Simulation summary

Calculations on monoclinic (P21/c) Hf0.5Zr0.5O2 where Al and Si occupy 6.25% and 3.12% of the cation sites and compensating vacancies occupy 1.56% of the O sites (fully relaxed, single Zr15Hf14Al2SiO63 SQS) with r2SCAN+rVV10 yield a mean Bader charge of Al of 2.59 e, a mean Bader charge of Hf of 2.72 e, a mean Bader charge of Zr of 2.68 e, a mean Bader charge of Si of 3.29 e and a mean Bader charge of O of -1.38 e.
Calculations on the elementary step Al(C2H5)I* + * → AlI* + C2H5* on Al-terminated Al3Ta(110) with optB88-vdW//rev-vdW-DF2 (remark: this method puts whole depositions too far uphill; the surface itself rearranges) yield a reaction energy (each species adsorbed separately) of 0.52 eV.
With r2SCAN, we obtain for a suspended (0001)-oriented film, 3.02 nm in thickness, of Os (P63/mmc) (14 ML thick) a relaxed interlayer spacing (layers 1 and 2 from the top) of 2.079 Å, a relaxed interlayer spacing (layers 2 and 3 from the top) of 2.158 Å and a relaxed interlayer spacing (layers 3 and 4 from the top) of 2.180 Å.
With LAK ΔSCF on r2SCAN geometries, we obtain for an In atom (with a share of the trapped electrons; neighbours O at 2.20 and 2.57 Å; nearest metal In at 3.46 Å; 2.91 Å from the defect) at interstitial H (charge -1; as a hydroxyl; nearest metals Zn at 2.4 Å, Zn at 2.4 Å, Ga at 2.6 Å, In at 2.9 Å and In at 3.5 Å) in low-density a-InGaZnO4 (ρ = 5.24 g/cm³) (remark: not checked against measurements; a learned potential made the glass; it may ionize in a larger cell; metals trap two of the electrons, and in HSE06 such forms are almost never as stable as charge +1; without the cell's charged background, about 0.2 eV higher per unit of positive charge) a core-level In 3d binding-energy shift (relative to its element's mean in the defect-free film) of -0.55 eV.
With HISS, we obtain for the molecular O2 interstitial defect in amorphous InGaO (In/Ga = 2/1) (at a site beside a void where it rests at charge 0 as a triplet O2 molecule, with O bonded to In at 2.40 Å, and O bonded to In at 2.63 Å, Fermi level at the conduction band minimum, against O2 gas) (remark: a learned potential made the glass; not checked against measurements, and a related check on crystals missed; without dispersion; one site in one model) a formation energy (charge 0) of 1.46 eV, a formation energy (charge -1) of -0.50 eV and a formation energy (charge -2) of -1.05 eV.
With optB88-vdW//rev-vdW-DF2, we obtain for CH3C(O)CHC(CH2)O/CoSi(100) with mixed Co/Si termination (remark: the same calculation in rev-vdW-DF2 missed its lab check) a formation energy (against CH4(g), H2O(g) and H2(g)) of 3.74 eV.
Calculations on a Pca2_1 ZrO2 (111) slab in vacuum (10 cation layers) (polar c axis, F⁻ adsorption on the positive face and F-for-O substitution on the negative face, 1 of each per 46 Å² surface cell) with r2SCAN+rVV10 (remark: not checked against measurements) yield a spacing between cation layers 7 and 8 (counted from the polarization's positive face) of 2.966 Å, a spacing between cation layers 8 and 9 (counted from the polarization's positive face) of 2.971 Å and a spacing between cation layers 9 and 10 (counted from the polarization's positive face) of 2.954 Å.
Calculations on an O atom (bonded to 4 In at 2.13 to 2.19 Å) in amorphous mixed oxide of indium, gallium and zinc in the atomic proportions 3:1:1 (pristine, quenched model 1) with LAK on r2SCAN geometries (remark: such values missed their lab check; a learned potential made the glass) yield a quadrupole coupling C_Q of ¹⁷O of 2.27 MHz.
With binary-encounter-Bethe (BEB) theory on Hartree-Fock orbitals with an ωB97M-V threshold, we obtain for gaseous ReMe (name: methylrhenium) (remark: not checked against measurements; Hartree-Fock's electronic state may differ from DFT's) a total electron-impact ionization cross section at 8 eV of 0.180 Å², a total electron-impact ionization cross section at 10 eV of 0.724 Å², a total electron-impact ionization cross section at 12 eV of 1.36 Å², a total electron-impact ionization cross section at 15 eV of 2.66 Å², a total electron-impact ionization cross section at 20 eV of 4.76 Å² and a total electron-impact ionization cross section at 30 eV of 7.20 Å².
Calculations on N_O in rutile O2Sn (P42/mnm) (charge +3, spin 1, about C1 symmetry, nucleus: Sn with 5 O at 1.97 to 2.07 Å, 2.56 Å from the atom with the most spin) with PBEsol on HSE06 geometries (remark: this charge is never the stable one; the isotropic part lacks core polarization) yield an isotropic ¹¹⁹Sn hyperfine coupling a of 7.16 MHz and an axial ¹¹⁹Sn hyperfine coupling b (A∥ = a + 2b) of -7.04 MHz.
With rev-vdW-DF2, we obtain for an ordered monolayer of the phosphonic acid C12H27O3P (R-PO(OH)2 → RPO3H* + ½ H2, R = dodecyl) on adsorbate-free Cu(111) surface (5.21 molecules per square nanometre, with 2 in the computational cell) (remark: this kind of calculation missed its lab check) a monolayer thickness (from the uncoated surface's top atom to the molecules', not counting H) of 16.5 Å.
Calculations on the gas-phase reaction SnMe3(OCH2CF3) → SnMe3 + OCH2CF3 with a collision-limit estimate on ωB97M-V//PBE0-D3(BJ) (remark: not checked against measurements) yield a log10 of an upper bound on the high-pressure rate constant in s⁻¹ (200 °C) of -20.7, a log10 of an upper bound on the high-pressure rate constant in s⁻¹ (300 °C) of -13.6 and a log10 of an upper bound on the high-pressure rate constant in s⁻¹ (400 °C) of -8.7.
Calculations on the gas-phase ion-pair formation e⁻ + AlH(iPr) → AlH⁻ + iPr⁺ + e⁻ with PBE0-D3(BJ)//ωB97X-D3(BJ) (remark: not checked against measurements) yield a thermochemical threshold energy at 0 K of 8.63 eV.
With B2GP-PLYP-D3(BJ)//ωB97X-D3(BJ), we obtain for the gas-phase dissociative ionization e⁻ + InMe2(O2CH) → InMe(O2CH)⁺ + CH3 + 2 e⁻ (remark: not checked against measurements) a thermochemical threshold energy at 0 K of 9.47 eV.
Calculations on the surface step Al(CH3)2* + IrCl(CO)3* → Al(CH3)2Cl* + Ir(CO)3* on the Al/Ir-terminated (110) face of IrAl with r2SCAN+rVV10//rev-vdW-DF2 (remark: the same calculation in rev-vdW-DF2 missed its lab check) yield an activation barrier from the separately adsorbed reactants of 0.60 eV.
With r2SCAN+rVV10//rev-vdW-DF2, we obtain for solid Ta(C2H6NO)2(NMe2)3 (C2H6NO has SMILES CN(C)[O-]) (P21/c molecular crystal with 4 formula units in the primitive unit cell) (remark: the same calculation in rev-vdW-DF2 missed its lab check on differences between like compounds) a static sublimation energy (no vibrations) of 113.0 kJ/mol and a sublimation enthalpy at 298 K (estimated as the static energy minus 2RT) of 108.0 kJ/mol.
With RPBE on r2SCAN+rVV10 geometries, we obtain for one Ta atom on free-standing monolayer 1H-WSe2 with a vacancy of one W and three of its Se neighbours (cut from the upper face) (remark: not checked against measurements; leaving the opening costs more) a barrier to pass through the sheet from where it lands (from below) of 0.74 eV.
With HSE06-D3(BJ)//r2SCAN+rVV10 with a ωB97M-V cluster correction, we obtain for the etch step (*NH)SiF3 + HF(g) + H2O(g) → *NH2 + H2O(g) + SiF4(g) (HF breaking the last Si-N back bond, with H2O as the proton's relay) on single-silanol-terminated (101) surface of α-cristobalite SiO2 with a hydroxyl density of 4.9 nm⁻² (simulation box with 1.63 nm² in-plane area) (remark: r2SCAN+rVV10 missed its lab check on barriers; a lower path may exist) an activation barrier (from the adsorbed state) of 0.96 eV, a transition-state energy (relative to the separated reactants) of -0.27 eV, a reverse barrier (from an intermediate) of 1.17 eV and an overall barrier (largest rise from any state to a later one, desorption included) of 0.96 eV.
Calculations on an In atom (bonded to 5 O; 3.29 Å from the defect) at an O vacancy holding one H (charge -1; as H on metal; the missing O was bonded to 2 In, 1 Ga and 1 Zn; nearest metals In at 1.8 Å, In at 1.9 Å, In at 2.7 Å, In at 3.3 Å and Ga at 3.6 Å) in amorphous mixed oxide of indium, gallium and zinc in the atomic proportions 5:1:3 with LAK on r2SCAN geometries (remark: such values missed their lab check, which had only other elements; a learned potential made the glass; it may ionize in a larger cell; metals trap two of the electrons, and in HSE06 such forms are almost never as stable as charge +1) yield a quadrupole coupling C_Q of ¹¹⁵In of -207 MHz.
Calculations on Re_Si in ordered Ge0.25Si0.75 (P-4m2) (ordered alloy, 4-fold Si-coordinated 1c site, mean host bond length 2.36 Å) with DD-RSH-CAM (remark: spin-orbit coupling matters here, and is left out; less sure for a partly filled d or f shell; this method missed its lab check) yield a transition level above valence band (0/-1) of 0.30 eV and a transition level below conduction band (0/-1) of 0.59 eV.
Calculations on decomposition of adsorbed Al(CH3)Br2 to adsorbed AlBr2 and adsorbed CH3 on the Mo(111) surface with harmonic transition-state theory on RPBE//rev-vdW-DF2 yield a log10 of the forward rate constant in s⁻¹ (200 °C) of 6.0, a log10 of the forward rate constant in s⁻¹ (300 °C) of 7.1, a log10 of the forward rate constant in s⁻¹ (400 °C) of 7.9, a log10 of the backward rate constant in s⁻¹ (300 °C, per site at unit coverages) of 7.7 and a log10 of the reaction probability per collision from the gas (300 °C) of 0.0.
With PBEsol + Boltzmann transport with a constant mean free path, we obtain for Ge5Ir3Y2 (Ibam) (r2SCAN-relaxed structure, c < a < b) (remark: the same calculation in r2SCAN missed its lab check) an apparent carrier density from the size of the mean Hall coefficient at 295 K of 1.65 ×10²² cm⁻³ and a Hall mobility at 295 K per nm of mean free path of 1.28 cm²/(V s).
Calculations on a C atom (bonded to H and 2 C; one of 5 alike) of intact adsorbed aniline on am-HfO2 with a surface F concentration of 6.7 at./nm² (adsorbed at a surface density of 0.84 × 10¹⁴ per cm²) with r2SCAN+rVV10 (remark: one small patch, and a learned potential made the glass; the surface is metastable, as it has a lower form) yield a bond length C-H of 1.08 Å, a bond length C-C of 1.39 Å and a height above the adsorbate-free surface's top heavy atom of -0.4 Å.
With r2SCAN, we obtain for the (111) surface of L1_2 Al3Zr with one N adatom per cell (116 Å² surface supercell) (remark: not checked against measurements; a wider cell would probably scatter more) a fraction of reflected electrons that keep their in-plane wavevector of 0.68 and a fraction of electrons reflected into another band of 0.23.